Calculated properties

r²SCAN gives CdPtH$_{6}$ in R-3 (in the unit cell of PdPtH$_{6}$) a mean distance to the nearest neighbour of 1.677 Å and a mean distance from the Cd site to its 6 nearest neighbours of 2.034 Å. r²SCAN gives Sr$_{2}$CN$_{2}$I$_{2}$ in C2/m (in the unit cell of Ba$_{2}$CN$_{2}$I$_{2}$) a mean distance to the nearest neighbour of 2.303 Å and a mean distance from the Sr site to its 3 nearest neighbours of 2.769 Å. HSE06 predicts that Rb2ZrCl2I4 in C2/m (+1.5% biaxial strain in the (001) plane, other dimensions held) has a mean distance to the nearest neighbour of 2.889 Å, a shortest distance from Zr to its first shell of neighbours of 2.437 Å and a longest distance from Zr to its first shell of neighbours of 2.437 Å. r²SCAN gives 27R-SiC in R3m (+2% [0001] uniaxial strain, lateral dimensions fixed) a mean distance to the nearest neighbour of 1.891 Å, a shortest distance from Si to its first shell of neighbours of 1.890 Å and a longest distance from Si to its first shell of neighbours of 1.925 Å. PBEsol gives NiP$_{2}$O$_{6}$ in C2/m a mean distance to the nearest neighbour of 1.587 Å, a lattice constant a of 9.534 Å, a lattice constant b of 2.720 Å and a mean distance from the P site to its 4 nearest neighbours of 1.578 Å. r²SCAN predicts that K$_{2}$BaSrI$_{6}$ in R3 (-1.5% (0001) biaxial strain, out-of-plane dimension fixed) has a mean distance to the nearest neighbour of 3.323 Å, a shortest distance from Ba to its first shell of neighbours of 3.398 Å and a longest distance from Ba to its first shell of neighbours of 3.463 Å. HSE06 gives AlNbO$_{4}$ in Cmmm (+2% (100) biaxial strain, out-of-plane dimension fixed) a mean distance to the nearest neighbour of 1.966 Å, a shortest distance from Al to its first shell of neighbours of 1.946 Å and a longest distance from Al to its first shell of neighbours of 2.011 Å. r²SCAN gives CaZnBr$_{2}$ in R-3m (in the unit cell of CaHgBr$_{2}$) a mean distance to the nearest neighbour of 3.148 Å and a mean distance from the Zn site to its 8 nearest neighbours of 4.128 Å. r²SCAN predicts that BaPdCuGa in R3m (+3% (0001) biaxial strain, out-of-plane dimension fixed) has a mean distance to the nearest neighbour of 2.742 Å, a shortest distance from Pd to its first shell of neighbours of 2.620 Å and a longest distance from Pd to its first shell of neighbours of 2.687 Å. r²SCAN gives WC-type MoP (+2.4% [1-100] uniaxial strain, lateral dimensions fixed) a mean distance to the nearest neighbour of 2.466 Å, a shortest distance from P to its first shell of neighbours of 2.466 Å and a longest distance from P to its first shell of neighbours of 2.479 Å. PBEsol predicts that LuPtSi in Pnma (in the unit cell of HfPtSi) has a mean distance to the nearest neighbour of 2.543 Å and a mean distance from the Lu site to its 15 nearest neighbours of 3.021 Å. r²SCAN predicts that CsRbOsO$_{2}$F$_{4}$ in Cm (+3% (001) biaxial strain, out-of-plane dimension fixed) has a mean distance to the nearest neighbour of 2.153 Å and a longest distance from Cs to its first shell of neighbours of 3.423 Å.